Computed values

CdTe [F-43m], Cr migration by the interstitial mechanism, zinc-blende, charge +1, unpaired electrons: 5
functional: r2SCAN
remark: The lowest form's or the saddle's largest moves, in the smaller cell and then in HSE06, add up to over 0.8 Å, so HSE06's value is less sure
3D migration energy barrier Em: 0.25 eV

orthorhombic disilicon dinitride oxide, diffusion of interstitial Ar, q=0
functional: CCSD(T) embedded in RPA+
remark: this method missed its lab check
barrier height for migration in the [0 0 1] direction: 0.80 eV

Si, W migration by the interstitial mechanism, diamond-cubic, charge +1, unpaired electrons: 1
functional: RPA+ on r²SCAN's orbitals
remark: If the spin changes on the way, to 3 unpaired electrons, the barrier in r2SCAN could be as low as 2.05 eV; If the spin changes on the way, to 3 unpaired electrons, the barrier in HSE06 could be as low as 1.92 eV; r2SCAN's gap at that k-point is only 0.25 eV in one structure, and the RPA is unsure at small gaps
energy barrier for migration in three dimensions: 2.29 eV

wurtzite beryllium monoxide, O diffusion via vacancies, q=+2
functional: RPA+ on HSE06's orbitals
remark: not checked against measurements
barrier height for a single migration step of 2.69 Å (second-shortest distance): 2.52 eV

monoclinic zirconium(IV) oxide, diffusion of interstitial Ni, q=0
functional: r2SCAN
migration energy for two-dimensional diffusion in the (1 0 0) plane: 1.69 eV
Em (3D, upper bound): 2.91 eV

zinc-blende ZnS, diffusion of interstitial Hf, q=+4
functional: HSE06
remark: In r2SCAN a form with the displaced host atom further from the guest, or the host further rearranged, lies up to 0.3 eV below the lowest compact form; this method missed its lab check
energy barrier for migration in three dimensions: 0.87 eV

cuprite red copper oxide, diffusion of interstitial As, q=-1
functional: RPA+ on r²SCAN's orbitals
remark: The lowest form's or the saddle's largest moves, in the smaller cell and then in HSE06, add up to over 0.8 Å, so HSE06's value is less sure; this method missed its lab check
energy barrier for migration in three dimensions: 0.81 eV

zinc-blende ZnSe, diffusion of interstitial In, q=+1
functional: HSE06
remark: this method missed its lab check
energy barrier for migration in three dimensions: 0.34 eV

GaP [F-43m], Sb migration by the interstitial mechanism, zinc-blende, charge +1
functional: HSE06
3D migration energy barrier Em: 1.25 eV

pyrochlore gadolinium ruthenate, O diffusion via vacancies, ion charge: -2, path: the easiest
functional: HSE06 on a learned potential's paths
migration energy: 0.72 eV

ZnO, Sc migration by the vacancy mechanism, wurtzite, on Zn's site, paired with a vacancy of Zn, charge -1
functional: r2SCAN
remark: this method missed its lab check
barrier height for (0 0 1) in-plane migration: 1.20 eV

Ag2CdSiSe2S2 [#5], Ag diffusion via vacancies, ion charge: 1, path: the easiest
functional: r²SCAN on a learned potential's paths
migration energy: 0.40 eV

ordered ZnTe0.75Se0.25 [#215], Zn diffusion via vacancies, ion charge: 2, path: the easiest
functional: r²SCAN+rVV10 on a learned potential's paths
migration energy: 1.15 eV

ZnWO4 [P2/c], O migration by the vacancy mechanism, charge: -2, path: the easiest
functional: r²SCAN on a learned potential's paths
migration energy: 0.96 eV

polar orthorhombic hafnium(IV) oxide, diffusion of interstitial P, q=+5
functional: HSE06
ΔEm ([0 0 1] direction): 1.65 eV

ZnTe, Hf migration by the interstitial mechanism, zinc-blende, charge +1, unpaired electrons: 3
functional: RPA+ on HSE06's orbitals
remark: The search reached its limit of time before it had tried every likely hop, so a lower path is likelier than usual; If the spin changes on the way, to 1 unpaired electrons, the barrier in r2SCAN could be as low as 0.99 eV; this method missed its lab check
energy barrier for migration in three dimensions: 1.70 eV